Calculated properties

Measurements on Cu3N (Pm-3m) find a density of 5.84 g/cm³ (D0_9). Calculations on anti-ReO3 copper(I) nitride with r²SCAN yield a mass per unit volume of 6.25 g/cm³ and an atomization energy per atom of 3.88 eV/atom.

With r2SCANh, we obtain for Hg2Se3Zn (space group Cc) a calculated E_gap of 0.54 eV.

With r2SCAN+D4, we obtain for S4Se2Ti3 (space group P3m1) a mass per unit volume of 3.88 g/cm³, a decomposition energy (negative if stable) of 2 meV per atom and a N(EF) of 0.11 per eV per atom.

Calculations on the (010) surface of YGa (space group Cmcm) with r2SCAN+rVV10 yield a WF of 2.98 eV.

With r²SCAN, we obtain for ScMg2Ag (space group Fm-3m) a V/N of 19.8 A^3/atom.

Calculations on A15 tantalum with r2SCAN+rVV10 yield a net spin moment of 0.00 Bohr magnetons per atom.

With the study of doping limits (r2SCAN, against HSE06's band edges), we obtain for Li4O5Sc2 (space group R3m) a p-type doping limit relative to the valence band maximum of 1.53 eV, an EC − EF at the n-type doping limit of 1.20 eV and a lower of the two doping limits, each measured into the gap from its band edge of 1.20 eV.

Calculations on B20 iron germanide with r²SCAN yield a lowest antisite pair formation energy of 2.01 eV.

With r2SCAN+D4, we obtain for Ge3Se2Te (space group P3m1) a net spin moment of 0.00 Bohr magnetons per atom.

With HSE06 with spin-orbit coupling where it matters, at 300 K, we obtain for CuInSe4Zn2 (space group I-42m) a m*_DOS,h (HSE06) of 0.66 mₑ.

With HSE, we obtain for InSiTe3 (space group P-31m) a calculated E_gap of 0.78 eV.

Calculations on La24O60PbTi11 (space group Pm) with r²SCAN yield a V/N of 15.6 A^3/atom.

With r²SCAN, we obtain for Au2CdIn2 (space group P6_3/mmc) a V/N of 23.1 A^3/atom.

With r²SCAN, we obtain for the (151) surface of Pd3CuGa (space group Cmcm) a surface energy per unit area of 1.47 J/m².

With r2SCAN+D4, we obtain for the (101) surface plane of AlC3La3 (space group Pmma) a surface energy per unit area of 0.99 J/m².

Calculations on the point defect C_N in Zn(N3)2 (zinc azide) (space group P2_1/c) with the study of a defect (r2SCAN+rVV10, along one configuration coordinate) yield a HR factor of the defect of 11.6 and a room-temperature linewidth of the acceptor emission band of 0.55 eV.

With r²SCAN, we obtain for Cu2GeMgTe4 (space group I-42m) a bulk modulus B of 50 GPa.

With r2SCAN+rVV10, we obtain for Cd7Hg8S8Te8Ti (space group P1) an E_f of -0.40 eV/atom.

With r2SCAN, for its lowest face, we obtain for OScTi (space group P4/nmm) a surface energy of 1.15 J/m² and a WF of 1.59 eV.

Calculations on the (010) surface of Sc2HfN (space group Immm) with r2SCAN+rVV10 yield a surface energy per unit area of 1.69 J/m².

With r²SCAN, we obtain for the (310) surface plane of Si2Y3 (space group P4/mbm) a WF of 3.35 eV.

With r2SCANh, we obtain for Mg4Zn12TeSe15 (space group Cm) an E_f of -1.02 eV/atom.

Calculations on Ce4F24Na4PbRb7 (space group P2) with r2SCAN+U yield a calculated smallest direct gap of 1.45 eV.

With HSE06, as a correction to r2SCAN+rVV10, we obtain for the (010) surface of Ag3AsS4 (space group Pmn21) an IP_HSE06 of 6.27 eV and an EA (HSE06, most stable surface) of 4.56 eV.

With r2SCAN+U, we obtain for CrGaNiO4 (space group P4_122) a calculated smallest direct gap of 3.32 eV.

Calculations on Mg8HfPd40Sb7 (space group I4/mmm) with r²SCAN yield a net spin moment of 0.00 Bohr magnetons per atom.

With r²SCAN, we obtain for SrPt2As2 (space group P21/c) a net spin moment of 0.00 Bohr magnetons per atom.

With r²SCAN, we obtain for the (101) surface plane of Ir3La2Sn5 (space group Ibam) a r2SCAN energy change on adsorption of H2O without dissociation of -0.81 eV.

With r²SCAN, we obtain for the (411) surface of Na3Ir4Ge4 (space group I-43m) a surface energy per unit area of 1.21 J/m².

Calculations on interstitial P in Pt2Ge3 (space group Pnma) with r²SCAN yield a relaxation volume of one P interstitial of 20.6 Å3 and a net cell magnetic moment change ΔM for one added P atom of 0.00 μB.

With r2SCAN+rVV10, we obtain for the (110) surface plane of Se4Sm2Sr (space group I-42d) a surface energy per unit area of 0.85 J/m².

Calculations on Cd3O2S (space group Cc) with r²SCAN (remark: no self-trapped carrier was found) yield an energy gain on self-trapping of an excess electron of 0.00 eV and a small electron polaron binding energy on a metal or metalloid site of 0.00 eV.